| crystal | symmetry | case | theory | remark | cell volume per atom [Å3/atom] |
|---|---|---|---|---|---|
| LiSc2BiO6 | R3 | R3 order with 75% unlike pairs | HSE06 hybrid DFT | - | 12 |
| UCo2In | Fm-3m | - | r2SCAN meta-GGA | doubtful | 17 |